* ligand-exchange pathway from HfH₃I + AlH₃ to HfH₄ + AlH₂I in the gas phase: collision-limit rate theory on PBE0-D3(BJ)//ωB97X-D3(BJ) (remark: not checked against measurements; no saddle was found, and the real rate may be far lower; the pair may be trapped as a complex) upper bound on log10 k_HPL at 100 °C (k in cm³/molecule/s) -16.9, upper bound on log10 k_HPL at 200 °C (k in cm³/molecule/s) -15.3, upper bound on log10 k_HPL at 300 °C (k in cm³/molecule/s) -14.3, upper bound on log10 k_HPL at 400 °C (k in cm³/molecule/s) -13.5